Calculated properties

amorphous InGaZnO4 (cooled at 270 K/ps), O atom (bonded to 1 In and 2 Ga; 3.83 Å from the defect) at an O vacancy holding one H (charge -1; as H on metal; the missing O was bonded to 2 In and 1 Ga; nearest metals In at 1.8 Å, Ga at 2.1 Å, In at 2.4 Å, In at 3.5 Å and Ga at 3.5 Å)
functional: r²SCAN
remark: not checked against measurements; a learned potential made the glass; it may ionize in a larger cell; metals trap two of the electrons, and in HSE06 such forms are almost never as stable as charge +1; without the cell's charged background, about 0.2 eV higher per unit of positive charge; with the core hole its sign may differ
initial-state O 1s binding-energy shift (relative to its element's mean in the defect-free film): -0.06 eV
initial-state O 1s binding-energy shift (relative to the same atom without the defect): -0.15 eV